Within DFT-PBE, Hf3Nb3CN5 [P3m1] (on the lattice of Hf3Mo3CN5) is found to have a mean nearest-neighbour (NN) spacing of 2.212 Å and an avg. NN distance at the Nb site (6 neighbors) of 2.222 Å.